{"compound": "tetragonal LaNiB", "space_group": "P4/nmm", "method": "r²SCAN", "volume [Å³/atom]": 18.5}
{"compound": "trigonal CuMg₃₀GaV₁₆O₇₂", "space_group": "P3", "method": "r²SCAN, without spin-orbit coupling, averaged at 300 K, over all directions", "remark": "or more", "mean hole mass [mₑ]": 50.00}
{"compound": "rhombohedral Hf₂ZrN₂", "space_group": "R3̄m", "method": "r²SCAN", "volume [Å³/atom]": 14.1}
{"compound": "NbO-type molybdenum mononitride", "method": "PBEsol", "density [g/cm³]": 8.10, "energy above competing phases [meV/atom]": 109, "states at Fermi level [per eV per atom]": 0.41, "lab value": "MoN (hexagonal): density 9.2 g/cm³ (298 K)"}
{"compound": "tetragonal Ti₄WSi₅As₅", "space_group": "P4/n", "method": "r²SCAN", "bulk modulus [GPa]": 145}
{"compound": "NaGeSiN3", "space_group": "Cc", "method": "r²SCAN+rVV10", "bulk modulus [GPa]": 177}
{"compound": "rhombohedral GdGe₂₆Si₂₆Sb", "space_group": "R3m", "method": "r²SCAN", "net magnetic moment [μB/atom]": 0.00}
{"compound": "trigonal ScGa₃Al₂(202̄1) surface", "space_group": "P3̄m1", "method": "r²SCAN", "work function [eV]": 4.16}
{"compound": "monoclinic InBrCl₂", "space_group": "C2/c", "method": "r²SCAN+rVV10", "mean electron effective mass [m_e]": 0.51}
{"compound": "tetragonal CrSnSbO₆", "space_group": "P4₂nm", "method": "r²SCAN", "formation energy [eV/atom]": -1.93}
{"compound": "Nb3Se2S4", "space_group": "P42/n", "system": "(121) surface", "method": "PBEsol", "remark": "perhaps lowered by a distortion", "surface energy [J/m2]": 0.61}
{"compound": "tetragonal AgPH₂S", "space_group": "P4₁", "method": "r²SCANh", "volume [Å³/atom]": 18.2}
{"compound": "Sc4TaC4", "space_group": "C2/m", "method": "r²SCAN", "density [g/cm³]": 5.47, "energy above competing phases [meV/atom]": 11, "cohesive energy [eV/atom]": 6.76, "states at Fermi level [per eV per atom]": 0.11}
{"compound": "orthorhombic ScTi₃Pt₃AuGe₄", "space_group": "Pmm2", "system": "helium in an interstitial position", "method": "r²SCAN", "binding energy of one added He atom [eV]": -1.03, "volume that one added He atom takes up [Å³]": 2.9, "change of the cell's net moment with one He atom added [μB]": 0.00}
{"compound": "tetragonal LiZn₂InS₄(110) surface", "space_group": "I4̄", "method": "r²SCAN+rVV10", "remark": "may be polar", "surface energy [J/m2]": 0.78}
{"compound": "trigonal Ni₅As₄Te₂", "space_group": "P3̄m1", "method": "r²SCAN", "net magnetic moment [μB/atom]": 0.00}